Within DFT (PBEsol), a neutral selenium-on-titanium antisite defect (site 1 of 2) in hexagonal C2SeSnTi4 (space group P-6m2) (supercell size: 32 atoms, reference: pure elements) is found to have a formation energy E_f of 5.86 eV.